{"formula": "CrB-type YSi", "sg": "Cmcm, No. 63", "xc": "r²SCAN", "net moment [μB/atom]": 0.00}
{"formula": "tetragonal Zr2CN", "sg": "P4/mmm, No. 123", "xc": "r²SCAN", "net moment [μB/atom]": 0.00}
{"formula": "tetragonal intermetallic RuZn3", "sg": "I4/mmm, No. 139", "xc": "r²SCAN", "net moment [μB/atom]": 0.00}
{"formula": "monoclinic BiSbTeSe2", "sg": "P21/m, No. 11", "xc": "r²SCAN+rVV10", "net moment [μB/atom]": 0.00}
{"formula": "L12 Fe3Al", "xc": "r²SCAN", "net moment [μB/atom]": 1.80, "experiment": "Fe3Al (Fm-3m): saturation moment per atom = 1.3 μB"}
{"formula": "LiPdCuBe", "sg": "P4/nmm", "xc": "GGA-PBEsol", "net moment [μB/atom]": 0.00}
{"formula": "hexagonal lithium technetium nitride LiTcN2", "sg": "P63/mmc, No. 194", "xc": "r²SCAN", "net moment [μB/atom]": 0.00}
{"formula": "cubic ordered Ta0.5Nb0.5", "sg": "Pm-3m, No. 221", "xc": "r²SCAN", "net moment [μB/atom]": 0.00}
{"formula": "triclinic Pb2B2O5", "sg": "P-1, No. 2", "xc": "r²SCAN", "net moment [μB/atom]": 0.00}
{"formula": "orthorhombic intermetallic WPdAu", "sg": "Pnma, No. 62", "xc": "r²SCAN", "net moment [μB/atom]": 0.00}
{"formula": "AgTiO2F", "sg": "Ima2", "xc": "optB86b-vdW", "net moment [μB/atom]": 0.00}
{"formula": "cubic copper indium iodide CuIn3I4", "sg": "I-43m, No. 217", "xc": "r²SCAN+rVV10", "net moment [μB/atom]": 0.00}